Computed values

revTPSS predicts that Au₃Ni in I4/mmm has a ΔE_f of 0.1 eV/atom.
PBEsol+DMFT predicts that RuSn₂ in I4/mcm (under biaxial strain of -1.6% in the (100) plane) has a largest lasting magnetic moment of any d shell in the paramagnetic regime of 0.140 Bohr magnetons, a largest instantaneous d-shell moment m_inst of 1.452 Bohr magnetons and a quasi-particle mass in units of the bare band mass of 1.146.
PBE0+SOC predicts that KC2N2I in C2/m has a computed E_gap of 6.1 eV.
GGA-PBEsol gives rock-salt InAs in Fm-3m (-1% biaxial strain in the (001) plane) a computed E_gap of 0.0 eV. Experimentally, unstrained InAs (phase not stated) has a band gap of 0.36 eV (direct, approximate value).